First-principles data

H_i in the interface region of Al₂O₃ on As-terminated GaAs(001), in GaAs, 1.0 Å from interface 2 (lower As-terminated GaAs(001) face/Al₂O₃), bonded to 1 As for q = +1 and 1 As for q = -1
functional: HISS
remark: one site in one model; the same calculation in HSE06 missed its lab check
ε(+1/-1) − E_VBM, GaAs: 1.06 eV